rhombohedral NiCuAl₃ (space group R3m) | EAM (force field) (remark: doubtful: it relaxed to a cell whose proportions differ from the given one's by over 8%) | VRH shear modulus G 33.40 GPa | E_Hill 89.13 GPa | elastic stiffness coefficient c11 140.6 GPa | elastic stiffness coefficient c12 66.74 GPa | elastic stiffness coefficient c13 60.06 GPa | elastic stiffness coefficient c33 152.6 GPa
orthorhombic calcium peroxide (CaO₂) (space group Pna2₁), (010)-oriented surface, d_slab = 7.2 Å | DFT-HSE06 | γ_surf 1.23 J/m^2
hexagonal ScZr₂Zn₆ (10-10) (space group P6/mmm), d_slab = 19.2 Å | DFT-HSE06 (remark: doubtful: it includes the strain energy of another functional's geometry) | γ_surf 1.77 J/m^2
tetragonal MgHf₂Ga₉ (space group P4/mmm), Zr-for-Hf substitution, sublattice concentration 1/8 | DFT-r2SCAN | energy of substitution -0.46 eV